Calculated properties

Q: What does DFT (PBEsol) give for AlCuAs₂P₂ (C2) ((001) biaxial strain, ε = -1%)?
A: The d_max from As to its first coordination shell is 2.529 Å and the lattice strain Δd/d0 of the (001) planes is 0.478 %.

Task: estimate the DFT (PBEsol) result for ordered Al₁.₅Ga₁.₅N₂As (Amm2).
Answer: d_max from As to its first coordination shell 2.571 Å

Task: estimate the DFT (PBEsol) result for Al₃In₃P₂As₄ (Cm) ((010) biaxial strain, ε = +0.8%).
Answer: d_max from As to its first coordination shell 2.638 Å and lattice strain Δd/d0 of the (010) planes -0.526 %

Q: What does DFT (PBEsol) give for ordered Al₀.₅Ga₀.₅P₀.₅As₀.₅ (Pmc2₁) (at a pressure of 1 GPa)?
A: The d_max from As to its first coordination shell is 2.443 Å and the volume strain εV is -1.234 %.

Task: estimate the DFT (r2SCAN) result for As₃N₅ (Imm2) ((100) biaxial strain, ε = +1.2%).
Answer: d_max from As to its first coordination shell 1.886 Å and lattice strain Δd/d0 of the (100) planes -0.083 %

Task: estimate the DFT (PBE) result for Ni₄As₃Bi (Pmm2).
Answer: d_max from As to its first coordination shell 2.764 Å

Task: estimate the DFT (r2SCAN) result for ordered Ga₀.₂Al₀.₈As (Cm) (-1% strain applied along the [001] axis).
Answer: d_max from As to its first coordination shell 2.459 Å and mean lateral strain ε_lat 0.196 %

Q: What does DFT (PBEsol) give for ordered In₀.₅Al₀.₅P₀.₅As₀.₅ (Pmm2) (-2% strain applied along the [100] axis)?
A: The d_max from As to its first coordination shell is 2.592 Å and the mean lateral strain ε_lat is 0.550 %.

Task: estimate the DFT (PBE) result for gamma-lithium arsenate ((001) biaxial strain, ε = +0.75%).
Answer: d_max from As to its first coordination shell 1.730 Å and lattice strain Δd/d0 of the (001) planes -0.575 %

Task: estimate the DFT (PBEsol) result for MnCuAs (Pmm2) ((001) biaxial strain, ε = +0.5%).
Answer: d_max from As to its first coordination shell 2.633 Å and lattice strain Δd/d0 of the (001) planes -0.288 %

Task: estimate the DFT (PBEsol) result for GaAl3As4 (Amm2) (+2.4% biaxial strain in the (100) plane).
Answer: d_max from As to its first coordination shell 2.504 Å and lattice strain Δd/d0 of the (100) planes -1.310 %

Q: What does DFT (r2SCAN) give for CaBAs (C2/m) ((001) biaxial strain, ε = -3.6%)?
A: The d_max from As to its first coordination shell is 2.723 Å and the lattice strain Δd/d0 of the (001) planes is 4.620 %.

Q: What does DFT (PBEsol) give for FeAs₄ (C2/c) ((100) biaxial strain, ε = +1.5%)?
A: The d_max from As to its first coordination shell is 2.571 Å and the lattice strain Δd/d0 of the (100) planes is -0.817 %.

Task: estimate the DFT (PBE) result for GaAlAsBi (Pmm2).
Answer: d_max from As to its first coordination shell 2.564 Å

Q: What does rVV10 give for Al₂B₂N₃As (Pmm2)?
A: The d_max from As to its first coordination shell is 2.017 Å.

Task: estimate the rVV10 result for AsSb3 (Cm) (-0.5% biaxial strain in the (100) plane).
Answer: d_max from As to its first coordination shell 2.781 Å